Calculated properties

Within GGA-PBE, the (110) surface plane of beta-cristobalite SiO2 in I-42d, #122 (slab thickness = 7.1 Å) is found to have a mean NN distance of 1.589 Å, a vertical distance between the film's topmost and bottommost nuclei of 6.460 Å and a separation of the closest pair of atoms of 1.527 Å.
Within GGA-PBEsol, the (010) surface plane of Pb3SSe2 in Immm, #71 (slab thickness = 12.1 Å) is found to have a specific surface energy of 0.22 J/m².
The (11-20) surface plane of ScGaN2 in P3m1, #156 (slab thickness = 5.0 Å) was studied in HSE, where its calculated bandgap equals 2.61 eV.
Within GGA-PBE, cubic InN is found to have a longitudinal sound speed in the polycrystalline material of 5.352 km s⁻¹, a S-wave velocity of the polycrystalline material of 2.789 km s⁻¹ and a Debye temperature from elastic wave velocities of 368.0 K. Measurements on InN (P63mc) find a Debye temperature of 660 K (calorimetric, fit over narrow temperature range, heat capacity Debye fit).
A neutral W-on-Ta antisite in TaWO4 in Cmmm (24-atom cell, from the pure elements) was studied in r²SCAN (remark: doubtful), where its E_form equals 1.40 eV.
Within GGA-PBEsol, the Sb_Ge defect in rutile GeO2 in P4_2/mnm, #136 (with 25% antimony) is found to have a calculated highest occupied to lowest unoccupied eigenvalue gap of 0.000 eV.
Within DFT-LDA, the (10-10) surface plane of hexagonal CdTe in P6_3mc, #186 (slab thickness = 4.0 Å) is found to have a CBM depth below vacuum of 3.82 eV. In experiments on CdTe (cubic, F-43m), the electron affinity is 4.28 eV.
Within LDA+U, the Cu_Ni defect in Ni2SbPS6 in P31m, #157 (with 25% copper) (remark: doubtful: the moment doesn't fit the electron count, so bands are partly filled on this k-mesh) is found to have a net magnetic moment of the simulation cell (spin only) of 2.31 Bohr magnetons and a maximum local spin moment of 0.870 Bohr magnetons.
Within GGA-PBEsol, a neutral Al vacancy (site 1 of 2) in In2GaAl3P6 in Cm (36-atom cell, from the pure elements) (remark: doubtful: it includes the strain energy of another functional's geometry) is found to have an E_form of 5.01 eV.
The (010) surface of In2AlGaP4 in Cm (10.1 Å film) was studied in GGA-PBE, where its VBM depth below vacuum equals 5.37 eV.
Within optB88-vdW, NaLiGe2Si2N6 in Cm (remark: doubtful: it includes the strain energy of another functional's geometry) is found to have an enthalpy of mixing ΔH_mix from the Cm end members NaGeSiN3 and LiGeSiN3 of 35.09 meV atom⁻¹.
The (100) surface plane of SnPtTe4 in C2/m, #12 (slab thickness = 16.4 Å) was studied in GGA-PBE, where its workfunction equals 4.42 eV.
The (010) surface of BaSr4O5 in Immm (10.4 Å film) was studied in GGA-PBEsol, where its CBM depth below vacuum equals 1.14 eV.
The (100) surface of Sc2Ni2Sn in P4/mbm (7.0 Å film) was studied in r²SCAN, where its workfunction equals 3.48 eV.
The (001) surface plane of YNbO4 in P2/c, #13 (slab thickness = 5.3 Å) was studied in GGA-PBE, where its VBM depth below vacuum equals 6.99 eV.
The Al_Zn defect in MgZnSiO4 in Imma, #74 (site fraction 1/4) was studied in GGA-PBEsol, where its a-axis length equals 5.729 Å, its cell parameter along the b axis equals 5.792 Å, its c equals 8.114 Å, its average distance from the impurity site to the 6 nearest atoms equals 1.956 Å and its change in average atomic volume equals 0.580 %.